Calculations on polar orthorhombic (Pca21) HfO2 with Sc on 12.5% of the cation sites and compensating vacancies on 3.12% of the O sites (clamped to the polar phase's (111) plane at 0% biaxial strain, in its own lowest orientation, one quasi-random Hf28Sc4O62 cell) with HSE06 on r2SCAN+rVV10 geometries (remark: not checked against measurements) yield an offset of the highest occupied level from that of the polar Pca2_1 film, aligned at the anions of 0.00 eV and an E_CBM − E_CBM(polar Pca21 film), aligned at the anions of 0.00 eV.
Calculations on monoclinic (P21/c) Hf0.5Zr0.5O2 with Sn on 6.25% of the cation sites (clamped to the polar phase's (111) plane at +2% biaxial strain, in its own lowest orientation, one quasi-random Hf15Zr15Sn2O64 cell) with HSE06 on r2SCAN+rVV10 geometries (remark: not checked against measurements) yield an offset of the highest occupied level from that of the polar Pca2_1 film, aligned at the anions of -0.15 eV and an E_CBM − E_CBM(polar Pca21 film), aligned at the anions of -0.10 eV.